Compound, Symmetry, Theory, Bulk elastic modulus [GPa]
ZnNi9Cr2, #123, DFT (r2SCAN), 192
AlY6Si2, #71, DFT (r2SCAN), 62
MoTi2Mg, #123, DFT (r2SCAN), 98
ScAsSe, Pnma, DFT (r2SCAN), 84
ScCuSrTe2Se, #63, r2SCAN+rVV10, 53
RuCoCaGe2, #119, DFT (r2SCAN), 104
ZnCu2SiTe2S2, #42, DFT (r2SCAN), 67
C10H5F3N4S, P-1, r2SCAN+rVV10, 15
C16H20Mo6N6O22Zn, #2, r2SCAN+rVV10, 34
Ni2ZnAsO6, #1, r2SCAN+U, 189
NbCsSBr4, #5, r2SCAN+rVV10, 14
Y3CrAl3Sn2, P-62m, DFT (r2SCAN), 76
Bi2Ba5O2, #12, r2SCAN+rVV10, 30
AlIr2Mg4Si, #187, DFT (r2SCAN), 108
PtZrHf2, #123, DFT (r2SCAN), 132
VW3(PO4)6, P1, r2SCAN+U, 60